Simulation summary

## Ta₂TiSi₃C₆ (space group P3m1, no. 156)
optB86b-vdW results
calculated band gap: 0.0 eV

## IrB (space group Cmcm, no. 63), lattice fixed to that of NiB
r2SCAN results
resistivity at 300 K: 18 μΩ cm